Q: What does SevenNet-0 (machine-learned potential) give for AuInSe2 (P3m1)?
A: The volume is 29.4 Å³/atom.

Measurements on Bi (phase not stated) find a band gap of 0.8 eV (monolayer, planar honeycomb bonded to SiC(0001), topologically nontrivial gap).
Q: What does GGA-PBEsol give for elemental bismuth-IV?
A: The calculated band gap is 0.00 eV.